Relaxed structures from a DFT study of interstitial H at the Ga core of the 90° Shockley partial in GaSb (F-43m)

They can include metastable forms and reference structures, such as a clean host or a free molecule. Learned potentials proposed many of the starting structures, and made any amorphous part.

The defect in the dipole's cell (Ga288HSb288, net moment 1 μB), relaxed in r2SCAN:
577
Lattice="21.2393 -21.3152 0.0118 23.7565 21.3152 -0.032 0 0 17.3492" pbc="T T T"
Sb 22.116 -18.208 0.013
Ga 24.588 -17.306 0.014
Sb 24.484 -14.65 0.01
Sb 16.969 -14.642 0.009
Ga 19.478 -13.754 0.013
Ga 26.948 -13.714 0.004
Sb 11.877 -11.107 0.019
Sb 19.441 -11.092 0.01
Sb 26.917 -11.073 0.001
Ga 21.95 -10.21 0.007
Sb 21.981 -7.551 0.009
Sb 29.425 -7.558 -0.004
Ga 16.981 -6.662 0.001
Ga 24.487 -6.658 0.005
Ga 31.916 -6.695 0.015
Ga 9.3 -6.631 0.016
Sb 31.952 -4.051 0.006
Sb 9.206 -3.964 0.02
Sb 17.112 -3.998 -0.004
Sb 24.603 -4.001 0.008
Ga 4.146 -3.103 0.017
Ga 19.665 -3.116 0.002
Ga 27.108 -3.095 -0.001
Sb 20.022 -0.468 0.002
Ga 1.232 0.45 0.037
Ga 22.535 0.456 -0.009
Sb 22.861 3.102 0
Sb 30.446 3.072 -0.016
Sb 38.344 3.056 -0.002
Ga 25.389 4.008 0.001
Ga 40.838 4.013 -0.013
Ga 18.027 4.068 -0.001
Sb 33.092 6.584 0.014
Sb 18.073 6.696 0.001
Sb 25.503 6.666 0
Ga 28.026 7.547 0.005
Ga 35.619 7.509 -0.01
Ga 20.561 7.569 -0.004
Sb 20.577 10.213 -0.002
Sb 28.062 10.21 -0.001
Ga 15.61 11.047 0.019
Ga 23.064 11.109 -0.009
Ga 30.581 11.092 0.009
Sb 23.024 13.763 -0.014
Sb 30.552 13.762 -0.006
Ga 18.054 14.575 -0.02
Ga 25.515 14.655 -0.014
Sb 25.409 17.312 -0.021
Ga 20.404 18.18 -0.02
Sb 3.774 -0.448 0.105
Ga 8.564 0.427 0.079
Ga 33.052 3.882 0.053
Sb 15.584 13.68 0.056
Ga 34.451 -3.267 0.157
Ga 15.357 0.718 0.229
Sb 34.942 -0.683 0.618
H 13.75 0.587 0.712
Ga 12.24 0.678 1.582
Sb 37.585 -0.649 1.904
Sb 13.22 -3.876 2.011
Sb 11.842 3.248 2.046
Sb 30.623 -11.089 2.145
Ga 13.167 -6.569 2.098
Ga 15.85 -3.083 2.141
Sb 31.054 -0.484 2.112
Ga 26.224 0.464 2.136
Ga 42.523 0.471 2.139
Ga 7.021 4.061 2.127
Ga 9.406 7.602 2.099
Sb 21.655 17.284 2.145
Ga 24.122 18.192 2.146
Sb 18.385 -18.195 2.176
Ga 20.872 -17.294 2.182
Sb 20.749 -14.642 2.177
Sb 28.183 -14.617 2.156
Ga 15.65 -13.804 2.178
Ga 23.24 -13.755 2.175
Sb 15.647 -11.114 2.172
Sb 23.199 -11.1 2.172
Ga 33.125 -10.281 2.158
Ga 10.619 -10.174 2.192
Ga 18.171 -10.218 2.181
Ga 25.688 -10.2 2.173
Sb 33.113 -7.658 2.161
Sb 10.628 -7.474 2.181
Sb 18.21 -7.544 2.188
Sb 25.714 -7.55 2.171
Ga 20.737 -6.666 2.18
Ga 28.208 -6.665 2.163
Sb 5.453 -3.97 2.195
Sb 20.863 -4.003 2.19
Sb 28.3 -4.012 2.164
Ga 38 -3.256 2.152
Ga 23.389 -3.098 2.176
Ga 30.796 -3.142 2.18
Ga 7.957 -3.023 2.232
Sb 23.69 -0.447 2.181
Ga 18.932 0.447 2.208
Sb 4.588 3.102 2.173
Sb 19.155 3.101 2.175
Sb 26.63 3.106 2.166
Ga 36.924 3.847 2.159
Ga 21.656 4.002 2.173
Ga 29.203 3.973 2.169
Ga 14.298 4.139 2.156
Sb 29.29 6.646 2.171
Sb 36.878 6.559 2.152
Sb 21.767 6.657 2.168
Sb 14.346 6.753 2.166
Ga 31.839 7.495 2.197
Ga 16.846 7.556 2.173
Ga 24.267 7.562 2.168
Sb 16.854 10.187 2.182
Sb 24.305 10.221 2.164
Sb 31.866 10.192 2.175
Ga 19.331 11.085 2.167
Ga 26.81 11.115 2.165
Sb 19.291 13.73 2.162
Sb 26.786 13.778 2.159
Ga 21.764 14.632 2.157
Ga 29.294 14.679 2.166
Sb 23.781 20.851 2.16
Ga 35.588 -6.812 2.262
Sb 35.56 -4.184 2.343
Sb 16.439 -0.467 2.281
Ga 5.077 0.46 2.259
Sb 34.277 2.995 2.272
Sb 7.67 -0.359 2.427
Ga 33.515 0.429 2.548
Sb 12.675 -0.419 3.976
Ga 12.054 -3.028 4.239
Sb 41.238 -0.466 4.239
Ga 38.663 0.442 4.173
Sb 16.967 -14.656 4.341
Sb 24.477 -14.654 4.345
Ga 19.477 -13.765 4.344
Ga 26.952 -13.762 4.341
Sb 19.445 -11.104 4.343
Sb 26.904 -11.118 4.337
Ga 14.389 -10.17 4.33
Ga 21.953 -10.218 4.341
Ga 29.384 -10.245 4.321
Sb 21.989 -7.559 4.341
Sb 29.379 -7.616 4.33
Sb 14.407 -7.474 4.307
Ga 31.88 -6.844 4.329
Ga 24.491 -6.657 4.338
Sb 31.875 -4.23 4.323
Sb 39.216 -4.069 4.344
Sb 24.61 -4.002 4.337
Ga 27.115 -3.104 4.331
Sb 27.378 -0.451 4.32
Ga 29.874 0.437 4.262
Ga 1.246 0.459 4.332
Sb 15.444 3.114 4.296
Sb 22.868 3.105 4.342
Sb 38.316 3.087 4.31
Sb 8.191 3.231 4.334
Ga 17.939 3.989 4.339
Ga 25.396 4.011 4.333
Ga 40.836 3.999 4.303
Ga 10.64 4.145 4.27
Sb 18.039 6.638 4.339
Sb 25.515 6.674 4.334
Sb 10.645 6.764 4.26
Ga 20.53 7.533 4.335
Ga 35.625 7.498 4.332
Ga 13.126 7.605 4.337
Ga 28.038 7.566 4.332
Sb 13.119 10.225 4.337
Sb 20.562 10.184 4.331
Sb 28.085 10.237 4.33
Ga 23.049 11.091 4.333
Ga 30.61 11.139 4.334
Sb 23.012 13.747 4.327
Sb 30.615 13.828 4.327
Ga 18.054 14.6 4.337
Ga 25.501 14.64 4.325
Sb 25.387 17.296 4.317
Ga 20.41 18.198 4.305
Sb 22.124 -18.204 4.35
Ga 24.596 -17.302 4.355
Sb 11.878 -11.115 4.354
Ga 16.954 -6.621 4.354
Ga 9.382 -6.513 4.36
Sb 17.044 -3.946 4.369
Sb 9.394 -3.801 4.365
Ga 4.113 -3.117 4.352
Ga 19.621 -3.093 4.354
Sb 3.754 -0.459 4.359
Sb 19.981 -0.446 4.441
Ga 15.164 0.458 4.394
Ga 22.523 0.456 4.382
Sb 30.43 3.058 4.362
Sb 33.088 6.585 4.397
Ga 15.621 11.033 4.358
Sb 15.605 13.658 4.39
Ga 34.29 -3.294 4.509
Ga 33.054 3.886 4.451
Ga 8.785 0.667 4.703
Sb 33.798 -0.699 5.007
Ga 11.051 0.663 5.744
Sb 31.172 -0.665 6.278
Sb 37.681 -0.5 6.409
Ga 42.49 0.453 6.42
Sb 11.814 3.15 6.386
Sb 18.356 -18.207 6.51
Ga 20.852 -17.31 6.517
Sb 20.736 -14.653 6.517
Sb 28.182 -14.608 6.525
Ga 23.231 -13.767 6.517
Ga 15.7 -13.749 6.509
Sb 15.672 -11.077 6.495
Sb 23.189 -11.111 6.514
Sb 30.627 -11.091 6.49
Ga 10.62 -10.176 6.522
Ga 18.193 -10.202 6.508
Ga 25.678 -10.216 6.505
Ga 33.117 -10.246 6.519
Sb 25.699 -7.568 6.509
Sb 33.109 -7.622 6.525
Sb 10.629 -7.479 6.525
Sb 18.23 -7.539 6.504
Ga 20.755 -6.661 6.508
Ga 28.193 -6.703 6.503
Ga 13.164 -6.567 6.498
Sb 28.259 -4.06 6.507
Sb 5.424 -4.006 6.511
Sb 20.882 -4.003 6.506
Sb 13.212 -3.874 6.495
Ga 30.752 -3.265 6.479
Ga 37.962 -3.165 6.492
Ga 7.915 -3.05 6.517
Ga 23.411 -3.1 6.509
Sb 23.755 -0.453 6.526
Ga 26.267 0.475 6.513
Sb 4.586 3.115 6.515
Sb 19.128 3.089 6.514
Sb 26.62 3.12 6.511
Ga 14.297 4.019 6.477
Ga 21.641 3.99 6.506
Ga 29.173 4.001 6.503
Ga 37.035 3.978 6.517
Ga 7.028 4.073 6.531
Sb 21.758 6.649 6.505
Sb 36.948 6.649 6.498
Sb 14.328 6.664 6.486
Sb 29.28 6.666 6.508
Ga 16.82 7.524 6.508
Ga 24.262 7.548 6.502
Ga 31.817 7.541 6.533
Ga 9.417 7.592 6.452
Sb 16.846 10.161 6.521
Sb 24.3 10.207 6.5
Sb 31.857 10.222 6.512
Ga 19.327 11.06 6.498
Ga 26.806 11.097 6.5
Sb 19.299 13.705 6.491
Sb 26.773 13.758 6.493
Ga 21.763 14.642 6.492
Ga 29.278 14.649 6.492
Sb 21.659 17.3 6.479
Ga 24.128 18.206 6.484
Sb 23.8 20.868 6.467
Ga 35.599 -6.804 6.562
Sb 35.569 -4.177 6.615
Ga 15.805 -3.013 6.557
Sb 7.33 -0.434 6.619
Ga 4.85 0.455 6.563
Ga 18.669 0.451 6.591
Sb 34.517 3.051 6.614
Sb 16.064 -0.351 6.74
Ga 35.238 0.471 6.876
Sb 11.056 -0.415 8.231
Sb 14.444 -7.52 8.644
Sb 39.213 -4.1 8.635
Ga 11.702 -3.01 8.56
Sb 27.565 -0.455 8.611
Sb 41.382 -0.469 8.624
Ga 30.156 0.442 8.583
Ga 38.891 0.421 8.558
Sb 30.477 3.089 8.642
Ga 10.675 4.097 8.572
Sb 10.643 6.722 8.612
Ga 20.406 18.182 8.648
Sb 22.113 -18.208 8.689
Ga 24.586 -17.306 8.69
Sb 24.483 -14.65 8.686
Sb 16.97 -14.642 8.684
Ga 19.479 -13.754 8.687
Ga 26.948 -13.714 8.681
Sb 11.88 -11.101 8.694
Sb 19.444 -11.091 8.683
Sb 26.918 -11.073 8.677
Ga 14.403 -10.2 8.669
Ga 21.953 -10.207 8.682
Ga 29.407 -10.197 8.659
Sb 29.427 -7.555 8.674
Sb 21.988 -7.547 8.683
Ga 16.982 -6.65 8.675
Ga 24.496 -6.653 8.681
Ga 31.921 -6.698 8.69
Ga 9.299 -6.626 8.694
Sb 31.967 -4.051 8.691
Sb 9.206 -3.961 8.698
Sb 17.106 -3.988 8.669
Sb 24.62 -3.994 8.682
Ga 4.144 -3.103 8.694
Ga 19.659 -3.109 8.678
Ga 27.135 -3.095 8.68
Sb 20.018 -0.462 8.677
Ga 1.228 0.45 8.711
Ga 22.538 0.455 8.672
Sb 8.261 3.111 8.665
Sb 22.86 3.102 8.677
Sb 38.345 3.054 8.672
Sb 15.517 3.235 8.676
Ga 33.078 3.91 8.726
Ga 25.387 4.008 8.68
Ga 40.838 4.011 8.661
Ga 17.996 4.06 8.678
Sb 33.097 6.603 8.687
Sb 18.067 6.69 8.679
Sb 25.502 6.665 8.677
Ga 28.026 7.544 8.682
Ga 35.628 7.518 8.665
Ga 13.126 7.567 8.651
Ga 20.552 7.568 8.673
Sb 13.122 10.191 8.658
Sb 20.574 10.213 8.674
Sb 28.062 10.208 8.675
Ga 15.613 11.037 8.687
Ga 23.061 11.11 8.667
Ga 30.58 11.093 8.685
Sb 15.59 13.666 8.716
Sb 23.022 13.764 8.662
Sb 30.552 13.763 8.67
Ga 18.055 14.576 8.65
Ga 25.513 14.657 8.662
Sb 25.407 17.314 8.654
Ga 34.47 -3.27 8.827
Sb 3.771 -0.447 8.779
Ga 8.584 0.433 8.764
Ga 14.934 0.679 9.012
Sb 34.993 -0.688 9.28
Ga 12.651 0.67 10.024
Sb 37.604 -0.661 10.597
Sb 13.225 -3.862 10.681
Sb 11.874 3.161 10.705
Sb 28.185 -14.618 10.832
Sb 15.651 -11.109 10.847
Sb 23.201 -11.097 10.847
Sb 30.623 -11.089 10.822
Ga 33.121 -10.273 10.835
Ga 25.69 -10.195 10.849
Sb 33.11 -7.65 10.846
Sb 25.721 -7.544 10.848
Ga 28.215 -6.656 10.842
Ga 13.17 -6.554 10.772
Sb 28.323 -4.002 10.849
Ga 38.016 -3.269 10.824
Ga 15.853 -3.05 10.813
Ga 23.406 -3.093 10.849
Sb 31.135 -0.481 10.84
Sb 23.76 -0.446 10.832
Ga 26.321 0.454 10.801
Ga 42.512 0.468 10.812
Sb 4.588 3.102 10.848
Sb 19.153 3.102 10.845
Sb 26.648 3.105 10.835
Ga 36.933 3.858 10.833
Ga 21.652 4.003 10.846
Ga 29.222 3.958 10.85
Ga 7.021 4.06 10.8
Ga 14.282 4.157 10.802
Sb 29.299 6.636 10.841
Sb 36.886 6.567 10.827
Sb 21.765 6.658 10.841
Sb 14.351 6.764 10.842
Ga 9.409 7.601 10.774
Ga 16.848 7.565 10.847
Ga 24.265 7.562 10.844
Sb 24.305 10.221 10.839
Ga 19.331 11.09 10.841
Ga 26.81 11.115 10.84
Sb 19.29 13.734 10.836
Sb 26.785 13.778 10.834
Ga 21.763 14.636 10.831
Ga 29.293 14.68 10.842
Sb 21.652 17.288 10.819
Ga 24.119 18.194 10.82
Sb 23.774 20.852 10.833
Sb 18.381 -18.196 10.852
Ga 20.869 -17.294 10.857
Sb 20.749 -14.641 10.852
Ga 15.655 -13.798 10.854
Ga 23.24 -13.752 10.85
Ga 10.621 -10.169 10.867
Ga 18.175 -10.213 10.854
Sb 10.633 -7.469 10.855
Sb 18.216 -7.54 10.858
Ga 35.597 -6.838 10.921
Ga 20.745 -6.661 10.853
Sb 5.452 -3.97 10.871
Sb 20.875 -3.998 10.857
Ga 30.826 -3.137 10.874
Ga 7.957 -3.022 10.909
Sb 16.415 -0.435 10.895
Ga 18.906 0.448 10.871
Ga 5.076 0.46 10.932
Sb 34.294 3.019 10.94
Ga 31.844 7.498 10.876
Sb 16.855 10.194 10.858
Sb 31.868 10.195 10.85
Sb 35.589 -4.221 10.992
Sb 7.667 -0.359 11.1
Ga 33.618 0.441 11.209
Sb 12.664 -0.377 12.556
Ga 12.072 -2.976 12.902
Sb 41.238 -0.466 12.921
Ga 38.663 0.444 12.866
Sb 15.443 3.108 12.94
Ga 10.662 4.12 12.897
Sb 10.651 6.746 12.926
Sb 22.122 -18.203 13.025
Ga 24.595 -17.3 13.027
Sb 16.967 -14.656 13.017
Sb 24.478 -14.651 13.02
Ga 19.477 -13.764 13.019
Ga 26.953 -13.758 13.013
Sb 11.88 -11.113 13.028
Sb 19.447 -11.102 13.017
Sb 26.908 -11.112 13.013
Ga 14.39 -10.165 13.004
Ga 21.955 -10.215 13.016
Ga 29.387 -10.232 12.996
Sb 21.994 -7.556 13.015
Sb 29.388 -7.601 13.01
Sb 14.409 -7.469 12.978
Ga 31.883 -6.804 13.013
Ga 24.497 -6.652 13.015
Ga 16.958 -6.623 13.022
Ga 9.385 -6.505 13.032
Sb 31.909 -4.188 13.027
Sb 39.217 -4.072 13.026
Sb 17.053 -3.951 13.024
Sb 24.624 -3.997 13.012
Sb 9.41 -3.793 13.035
Ga 4.11 -3.118 13.026
Ga 19.629 -3.095 13.021
Ga 27.131 -3.096 13.018
Sb 3.75 -0.459 13.03
Sb 27.44 -0.45 13.009
Ga 15.149 0.445 13.024
Ga 29.963 0.404 13.038
Ga 1.241 0.459 13.005
Ga 22.562 0.454 13.027
Sb 30.441 3.048 13.045
Sb 22.877 3.105 13.008
Sb 38.312 3.089 12.989
Sb 8.2 3.232 13.003
Ga 17.932 3.99 13.004
Ga 25.407 4.005 13.006
Ga 40.833 3.998 12.981
Sb 18.039 6.641 13.012
Sb 25.52 6.669 13.004
Ga 20.529 7.535 13.008
Ga 35.626 7.5 13.007
Ga 13.123 7.611 13.004
Ga 28.044 7.559 13.003
Sb 13.117 10.23 13.013
Sb 20.561 10.186 13.004
Sb 28.088 10.233 13.001
Ga 15.62 11.036 13.035
Ga 23.047 11.093 13.007
Ga 30.612 11.139 13.009
Sb 23.01 13.748 13.001
Sb 30.619 13.829 13.001
Ga 18.052 14.598 13.014
Ga 25.499 14.641 12.999
Sb 25.383 17.296 12.992
Ga 20.409 18.199 12.983
Ga 34.358 -3.299 13.145
Sb 20.021 -0.45 13.071
Ga 33.054 3.883 13.126
Sb 33.093 6.582 13.073
Sb 15.602 13.659 13.069
Ga 8.776 0.666 13.374
Sb 33.948 -0.724 13.568
Ga 11.067 0.681 14.365
Sb 31.3 -0.578 15.087
Sb 37.701 -0.503 15.109
Ga 42.492 0.452 15.099
Sb 11.812 3.158 15.05
Ga 14.292 4.022 15.105
Ga 9.418 7.59 15.11
Sb 23.802 20.868 15.144
Sb 18.356 -18.207 15.187
Ga 20.851 -17.309 15.192
Sb 20.737 -14.652 15.192
Sb 28.182 -14.607 15.197
Ga 15.697 -13.752 15.184
Ga 23.232 -13.764 15.191
Sb 15.671 -11.079 15.169
Sb 23.192 -11.107 15.188
Sb 30.628 -11.092 15.16
Ga 10.621 -10.177 15.196
Ga 18.192 -10.204 15.183
Ga 25.681 -10.207 15.179
Ga 33.116 -10.241 15.193
Sb 25.707 -7.558 15.185
Sb 33.108 -7.617 15.201
Sb 10.631 -7.478 15.197
Sb 18.229 -7.541 15.176
Ga 35.598 -6.797 15.245
Ga 20.754 -6.663 15.182
Ga 28.2 -6.677 15.18
Ga 13.165 -6.563 15.169
Sb 5.425 -4.008 15.184
Sb 20.883 -4.005 15.176
Sb 28.29 -4.034 15.19
Sb 13.212 -3.866 15.158
Ga 30.768 -3.155 15.16
Ga 37.966 -3.168 15.177
Ga 7.918 -3.057 15.18
Ga 15.816 -3.056 15.223
Ga 23.41 -3.101 15.18
Sb 23.752 -0.453 15.19
Ga 18.748 0.449 15.227
Ga 4.844 0.456 15.235
Ga 26.261 0.47 15.179
Sb 4.587 3.117 15.186
Sb 19.137 3.093 15.175
Sb 26.625 3.115 15.184
Ga 21.651 3.991 15.174
Ga 29.18 4.001 15.183
Ga 37.022 3.972 15.195
Ga 7.03 4.074 15.195
Sb 21.763 6.65 15.175
Sb 36.945 6.644 15.173
Sb 14.329 6.667 15.154
Sb 29.281 6.666 15.182
Ga 16.821 7.529 15.179
Ga 24.268 7.546 15.173
Ga 31.819 7.535 15.21
Sb 16.844 10.168 15.201
Sb 24.302 10.206 15.172
Sb 31.859 10.219 15.187
Ga 19.327 11.06 15.174
Ga 26.808 11.095 15.171
Sb 19.297 13.705 15.168
Sb 26.774 13.756 15.165
Ga 21.761 14.642 15.167
Ga 29.279 14.648 15.164
Sb 21.656 17.3 15.158
Ga 24.126 18.206 15.16
Sb 35.571 -4.172 15.297
Sb 7.321 -0.441 15.284
Sb 16.165 -0.398 15.304
Sb 34.507 3.033 15.291
Ga 35.249 0.455 15.528
Sb 11.038 -0.432 16.877
Ga 11.709 -3.028 17.239
Ga 30.018 0.43 17.217
Ga 38.909 0.43 17.239
Ga 10.653 4.112 17.217
Ga 14.4 -10.205 17.342
Ga 29.407 -10.2 17.329
Sb 14.441 -7.524 17.315
Sb 39.209 -4.101 17.322
Sb 27.459 -0.454 17.331
Sb 41.391 -0.47 17.308
Sb 8.251 3.107 17.336
Sb 15.521 3.304 17.335
Sb 10.637 6.733 17.28
Ga 13.126 7.561 17.32
Sb 13.123 10.187 17.33
